compound & space group & system & method & remark & γ_surf [J/m²] & experimental value \\
\hline
Si2CGe & Pmc21 & (110) surface, 12.0 Å film & GGA-PBE & - & 0.6 & - \\
(11-20)-oriented SrAgCuSi surface & No. 160 & 6.3 Å slab & DFT-LDA & - & 1.0 & - \\
(0001)-oriented Mo3TlTe3 surface & No. 176 & 4.6 Å slab & GGA-PBEsol & - & 0.9 & - \\
(11-20)-oriented Zn2SeTe surface & No. 156 & 4.1 Å slab & PBEsol+U & doubtful: it includes the strain energy of another functional's geometry & 0.3 & - \\
(110)-oriented cubic ZnTe surface & - & 10.9 Å slab & DFT-LDA & doubtful: it includes the strain energy of another functional's geometry & 0.4 & surface energy = 0.56 J/m² ((110) face, fracture energy, fracture experiments) \\
thortveitite-type Mg2As2O7 & C2/m & (110) surface, 15.3 Å film & GGA-PBE & doubtful: it includes the strain energy of another functional's geometry & 0.4 & - \\
(001)-oriented Ni2Cu3 surface & No. 12 & 11.8 Å slab & DFT-LDA & doubtful: it includes the strain energy of another functional's geometry & 2.9 & - \\
MgHg4Te5 & I-4m2 & (100) surface, 4.6 Å film & GGA-PBE & doubtful: it includes the strain energy of another functional's geometry & 0.2 & - \\
ZrSiTe & P4/nmm & (100) surface, 9.2 Å film & GGA-PBE & doubtful: it includes the strain energy of another functional's geometry & 1.4 & - \\
(010)-oriented ScGaAl2N4 surface & No. 8 & 6.5 Å slab & GGA-PBE & - & 1.6 & - \\
CoNiB2 & Amm2 & (010) surface, 7.3 Å film & DFT-LDA & doubtful: it includes the strain energy of another functional's geometry & 3.4 & - \\
(100)-oriented TiSi surface & No. 65 & 5.4 Å slab & GGA-PBE & doubtful: it includes the strain energy of another functional's geometry & 1.5 & - \\
(100)-oriented CuBiOTe surface & No. 129 & 8.1 Å slab & DFT-LDA & doubtful: it includes the strain energy of another functional's geometry & 0.5 & - \\
(110)-oriented RuGe surface & No. 221 & 12.7 Å slab & LDA (VWN) & doubtful: it includes the strain energy of another functional's geometry & 1.6 & - \\
GaAl2 & C2/c & (001) surface, 9.2 Å film & GGA-PBEsol & - & 0.8 & - \\
(010)-oriented FeAsS surface & No. 14 & 5.6 Å slab & GGA-PBE & doubtful: it includes the strain energy of another functional's geometry & 1.1 & - \\
(10-10)-oriented ZrN surface & No. 194 & 5.5 Å slab & GGA-PBE & doubtful: it includes the strain energy of another functional's geometry & 2.0 & - \\
(11-20)-oriented In2PAs surface & No. 160 & 4.3 Å slab & GGA-PBE & - & 0.4 & - \\
WGeSi & C2/m & (001) surface, 12.1 Å film & GGA-PBEsol & - & 1.6 & - \\
In2AlPAs2 & Cm & (010) surface, 8.4 Å film & DFT-LDA & doubtful: it includes the strain energy of another functional's geometry & 0.7 & - \\
rock-salt LaAs & Fm-3m & (001) surface, 9.3 Å film & SevenNet-0 (machine-learned potential) & - & 0.6 & - \\
(010)-oriented PtCu5 surface & No. 65 & 10.8 Å slab & r2SCAN meta-GGA & - & 1.8 & - \\
(010)-oriented Fe5Co surface & No. 65 & 17.9 Å slab & MEAM (force field) & - & 2.4 & - \\
BaCa2Sb2 & P-3m1 & (11-20) surface, 5.1 Å film & DFT-LDA & - & 0.6 & - \\
(010)-oriented ZrGe2SiO8 surface & No. 65 & 9.6 Å slab & SevenNet-l3i5 (machine-learned potential) & - & 0.8 & - \\
Bi2O2Se & I4/mmm & (101) surface, 3.7 Å film & PET-MAD-S 1.6+D3(BJ) (machine-learned potential) & - & 0.6 & - \\
(110)-oriented SnS2 surface & No. 122 & 6.1 Å slab & GGA-PBEsol & - & 0.3 & - \\
AgCuAl2 & Imm2 & (100) surface, 8.7 Å film & r2SCAN meta-GGA & doubtful: it includes the strain energy of another functional's geometry & 1.1 & - \\
(110)-oriented c-BP surface & - & 14.4 Å slab & r2SCAN meta-GGA & doubtful: it includes the strain energy of another functional's geometry & 2.1 & - \\
(101)-oriented Bi2O2Te surface & No. 139 & 11.4 Å slab & GGA-PBEsol & - & 0.5 & - \\
(11-20)-oriented YAl2Si2 surface & No. 164 & 6.3 Å slab & r2SCAN+SOC & doubtful: it includes the strain energy of another functional's geometry & 1.1 & - \\
WTiSi2 & P-6m2 & (010) surface, 4.5 Å film & GGA-PBE & - & 2.1 & - \\